Simulation summary

Ag2MgGeO4 (space group I-4) / TASK / calculated direct–fundamental bandgap difference (TASK): 0.17 eV
NbBe16Sn7Ge8As32 (space group P-4) / DFT-r2SCAN (remark: the magnetic order is undecided) / largest site-resolved magnetic moment: 0.57 μB / J_s: 0.01 T / min(E_non-FM) − E_FM: 0.0 meV per magnetic atom
rubidium lead bromide (RbPbBr3) (space group Pnma), (100) facet / r2SCAN+rVV10 / E_surf: 0.23 J/m²
intermetallic ZrTi2Ga5 (space group I4/mmm) / DFT-r2SCAN / shear modulus μ: 78 GPa / modulus of elasticity in tension: 191 GPa
intermetallic MnRu4Ga3 (space group I4/mmm) / DFT-r2SCAN / ΔE_f: -0.34 eV per atom
Ga2Hf5N3 (space group R-3m), compare: mixture / LDA against the same mixture relaxed again / energy above the competing phase assemblage in the local-density approximation: 22 meV atom⁻¹
Na2BaMnV2O8 (space group P-3), (0001) surface / r2SCAN+U (remark: may be polar) / E_surf: 1.65 J/m²
Mn5As4 (space group Cmc21) / DFT-r2SCAN / V/N: 17.3 Å³/atom
intermetallic Fe8Ga (space group R-3), (2-1-13) facet / DFT-r2SCAN / work function: 4.75 eV
cobalt phosphide (Co3P) (space group I-4) / DFT-r2SCAN / calculated band gap: 0.00 eV
tantalum vanadium carbide (TaV2C2) (space group R-3m), Ru at infinite dilution / DFT-r2SCAN / solution energy of Ru: 1.09 eV / solution enthalpy ΔH_sol of Ru at the solid solubility limit: 1.56 eV / ΔV_rel(Ru): 0.3 Å^3
palladium silicide (Pd9Si2) (space group Pnma), (101) facet / DFT-r2SCAN / E_surf: 1.61 J/m²
niobium iridium boride (NbIrB3) (space group Cmcm) / DFT-r2SCAN / mass density: 11.00 g/cc / formation energy ΔE_cp relative to the most competing phases: 47 meV atom⁻¹ / atomisation energy per atom: 6.95 eV per atom / density of states at the Fermi energy: 0.25 per eV per atom
Ca3Fe2Re2O12 (space group P1) / r2SCAN+U / calculated minimum vertical gap between the valence and conduction bands: 0.75 eV
gallium vanadium oxide (Ga2VO4) (space group Imma) / r2SCAN+U / largest site-resolved magnetic moment: 2.15 μB / J_s: 0.00 T / Fermi-level spin polarization magnitude: 0.00 % / min(E_non-FM) − E_FM: -119 meV per magnetic atom
PdAg2Sn4 (space group C2/m), face: (2 0 -1) / RPBE (remark: on (20−1)) / DFT-RPBE potential of zero charge (pzc): -0.65 V / double-layer capacitance (RPBE): 16.4 μF/cm²
Sc5Sb3 (space group P63/mcm) / DFT-r2SCAN / bulk modulus B: 80 GPa
CaRu2GeN (space group Cmcm) / DFT-r2SCAN / net magnetization: 0.00 μB/atom
intermetallic PrCuGa2 (space group Cmcm), (131) facet, slab: large / the study of adsorption in BEEF-vdW (on RPBE's structures) / BEEF-vdW ensemble uncertainty in the H adsorption energy: 0.06 eV / BEEF-vdW ensemble uncertainty in the S adsorption energy: 0.18 eV / BEEF-vdW error estimate for the adsorption energy of hydrogen relative to that of sulfur: 0.15 eV
Sr16AgNi15O48 (space group P1) / r2SCAN+U / bulk modulus B: 94 GPa
r-BS / HSE06+D3 / V/N: 13.1 Å³/atom
indium gallium nitride (InGa2N3) (space group Cmc21) / r2SCAN+rVV10 / V/N: 12.5 Å³/atom
lanthanum yttrium oxide (La2YO3) (space group P-3m1) / DFT-r2SCAN / ΔE_f: -3.08 eV per atom
Sc2NH (space group P3m1) / DFT-PBEsol / mass density: 3.66 g/cc / formation energy ΔE_cp relative to the most competing phases: 58 meV atom⁻¹ / density of states at the Fermi energy: 0.44 per eV per atom